Simulation summary

Formula  Space group  System  Functional  Result
monoclinic Ba3B6O11F2  P2_1, #4  V_B× center, Wyckoff 2a, (x, y, z) = (0.29, 0.38, 0.2), B-rich chemical potentials  DFT-r2SCAN  E_f (unrelaxed) 11.08 eV; change in total magnetization 1 Bohr magnetons
tetragonal NiIrO4  I4_1md, #109  (101) slab, Ni termination above O and, on the other side, O termination above IrO2, O and Ir  DFT-r2SCAN  mean specific surface energy 1.52 J/m2; average tensile surface stress (τ11 + τ22)/2 -0.4 N/m
tetragonal CuAl3As2Se2  P-4m2, #115  Mg_Cu center, growth conditions most conducive to defect formation  r²SCAN with HSE06 band edges  defect formation energy of the +1 charge state for EF at the valence band edge -0.34 eV; defect formation energy of the 0 charge state for EF at the valence band edge 1.64 eV; defect formation energy of the -1 charge state for EF at the valence band edge 4.13 eV
triclinic Au2Sb3Xe2F19  P-1, #2  (11-1) slab, F termination above F and F  r²SCAN+rVV10  isotropic surface stress f (tensile positive) 0.1 N/m